Calculated properties

C16H20N2O6 (P-1, #2) | r²SCAN+rVV10 | distance to the next valence band: 0.07 eV
Zr3NiPt2Zn2Al (Amm2, #38) | r²SCAN | elastic constant (C44): 56.4 GPa | elastic constant (C55): 82.8 GPa | elastic constant (C66): 83.3 GPa
U2PuO6 (Immm, #71) | r²SCAN+U | sizes of spin moments (with spin-orbit coupling, U): 1.52 μB | sizes of spin moments (with spin-orbit coupling, Pu): 3.58 μB
Sc2CuGa (P4/mmm, #123) | r²SCAN | formation energy: -0.5 eV/atom